{"formula": "tungsten semicarbide (W2C)", "sg": "P-31m", "case": "Cr impurity, chemical potentials bounded by the elemental phases or spontaneous vacancy formation, competing compounds not considered", "xc": "optB86b-vdW on r2SCAN geometries", "remark": "not checked against measurements", "W-rich equilibrium activation enthalpy of interstitial diffusion, with its most stable site as the zero of energy [eV]": 5.00, "C-rich equilibrium activation enthalpy of interstitial diffusion, with its most stable site as the zero of energy [eV]": 5.08}